With r2SCAN, we obtain for Fe6Al2B in Fm-3m a partial DOS of Fe 3d states at EF per eV and Fe atom of 1.02, a partial DOS of Al 3p states at EF per eV and Al atom of 0.23 and a partial DOS of B 2p states at EF per eV and B atom of 0.22.

Calculations on FeSn2 in I4/mcm with r2SCAN yield a resistivity × MFP, worst axis of 41.4 ×10⁻¹⁶ Ω m².